hexagonal La-Ni-Cu compound LaNi4Cu (P-6m2, No. 187) | DFT (r2SCAN) | elongation of the equilibrium crystal shape: 1.18 | flatness of the Wulff polyhedron: 1 | area fraction of the dominant facet family in the Wulff shape: 33 % | mean specific surface energy of the Wulff polyhedron: 1.768 J m⁻² | E_f of a 5 nm nanoparticle: -0.029 eV per atom | sphericity (Wulff construction): 0.97
orthorhombic Si2Te (Cmcm, No. 63) | r2SCAN+rVV10 | E_f: 0.00 eV per atom